DFT results

compound & case & functional & remark & result \\
\hline
decomposition of surface-bound HCOO to surface-bound HCO and oxygen adatom on Mo(321) & - & harmonic transition-state theory on optB88-vdW//rev-vdW-DF2 & the same calculation in rev-vdW-DF2 missed its lab check on barriers & log10 of the rate constant of the forward reaction in s⁻¹ at 200 °C 8.7; log10 of the rate constant of the forward reaction in s⁻¹ at 300 °C 9.3; log10 of the rate constant of the forward reaction in s⁻¹ at 400 °C 9.8; log10(k_rev/s⁻¹) at 300 °C, per site at unit coverages -0.9 \\
the reaction Cu(dmap)2* → Cu(CH3N(CH3)CH2CH(CH2)O)(dmap)* + H* on Al-terminated θ-CuAl2(001) precovered with 21.9 Cu per nm² & 1.83 nm² cell, dmap: 1-dimethylamino-2-propoxide & harmonic transition-state theory on r2SCAN+rVV10//rev-vdW-DF2 & the same calculation in rev-vdW-DF2 missed its lab check on clean surfaces' barriers; the surface itself rearranges; a bond is so stretched that an adsorbate may be little more than its pieces; the layer has a lower arrangement that the search missed; the barrier may be far too high, as the path may not begin at the reactant's lowest pose; the layer rearranges into a lower form than its reference; the layer is metastable; may be too fast, as any rise to the separated fragments isn't counted & log10 of the rate constant of the forward reaction in s⁻¹ at 200 °C -6.3; log10 of the rate constant of the forward reaction in s⁻¹ at 300 °C -3.0; log10 of the rate constant of the forward reaction in s⁻¹ at 400 °C -0.6 \\